With hybrid DFT (HSE06), we obtain for the (110) surface of Y4C3 (space group I-43d) (ending in half a plane of Y over Y, from the bulk band edges) an IP of 3.3 eV. Calculations on the (10-10) surface plane of AlNiLa3S7 (space group P6_3) (terminated by a half layer of Ni over S) with DFT (r2SCAN) yield a shift of the outer Ni atoms toward the vacuum, relative to the slab midplane of -0.63 Å.